First-principles data

ferroelectric orthorhombic HfO2, Ti_Hf-C_O pair, charge -1, spin 1/2, on the O site with 3 Hf at a mean 2.10 Å, about C1 symmetry, nucleus: Ti with 1 C at 1.89 Å and 6 O at 2.07 to 2.38 Å, part of the defect, 1.89 Å from the atom with the most spin by DD-PBE0 on HSE06 geometries (remark: not checked against measurements; this charge is never the stable one; the electron may be partly the host's own) → nuclear quadrupole coupling constant CQ of ⁴⁷Ti -52.6 MHz
beta-Ga2O3 in C2/m, Si_Ga-C_O pair, charge 0, spin 1/2, on the Ga site with 4 O at a mean 1.84 Å and the O site with 3 Ga at a mean 1.87 Å, about C1 symmetry, nucleus: O with 3 Ga at 1.85 to 1.94 Å, 2.97 Å from the atom with the most spin by HSE06 → isotropic hyperfine interaction with the oxygen-17 nucleus -10.1 MHz, electron–nuclear dipolar coupling constant T for ¹⁷O (A∥ = A_iso + 2T) -4.24 MHz, ¹⁷O NQCC 6.70 MHz, EFG asymmetry parameter η 0.09, net unpaired spin inside the atomic Voronoi polyhedron 0.029 electrons, spin-up minus spin-down s occupation in the atom's PAW sphere 0.001 electrons